Crystal & Symmetry & System & Functional & Remark & Result \\
\hline
monoclinic HfO$_{2}$ & P2$_{1}$/c & Nb$_{Hf}$-Si$_{Hf}$ complex, charge -1, spin 1, about C1 symmetry, nucleus: Hf with 7 O at 2.05 to 2.27 Å, 3.46 Å from the atom with the most spin & DD-PBE0 on HSE06 geometries & - & integrated spin magnetization in the atom's Voronoi volume 0.006 electrons \\
4H-SiC & P63mc & Ru on Si's site, 4H polytype, charge +1, spin 1/2, on the hexagonal site of Si, about C1 symmetry, nucleus: Si with 4 C at 1.88 to 1.91 Å, 3.1 Å from the atom with the most spin & HSE & sensitive to the k-mesh & integrated spin magnetization in the atom's Voronoi volume 0.019 electrons; s-projected spin magnetization within the atom's PAW sphere 0.003 electrons; local p-channel spin population (PAW-sphere projection) 0.012 electrons; atomic d spin population ρ$_{d}$ (PAW sphere) 0.001 electrons \\